Simulation summary

DD-PBE0 on HSE06 geometries run on wurtzite aluminum nitride (space group P6_3mc, #186), N_i defect, charge 0, spin 1/2, about Cs symmetry, nucleus: N with 1 N at 1.36 Å and 2 Al at 1.83 to 1.84 Å, part of the defect and with the most spin finished: isotropic ¹⁴N hyperfine coupling a = 19.3 MHz, axial ¹⁴N hyperfine coupling b (A∥ = a + 2b) = 31.8 MHz, quadrupole coupling eQVzz/h of ¹⁴N = -5.11 MHz, net spin on the atom (in its Voronoi cell) = 0.616 electrons
r2SCAN + defect scattering theory run on niobium (space group Im-3m, #229), Os_Nb defect finished: residual resistivity in the dilute limit = 1.49 μΩ cm per at.%